When CdI2-type silicon(IV) sulfide is calculated with AK13, the calculated largest energy gap near the Fermi level is 2.300 eV and the calculated energy separation between the highest filled and lowest empty states is 2.300 eV.